Calculated properties

GGA-PBEsol gives NaSr6O6(O2) [P2_1/m] a bulk modulus of 74 GPa. GGA-PBEsol gives ScHf2Ti6N11 [C2/m] a bulk modulus of 227 GPa.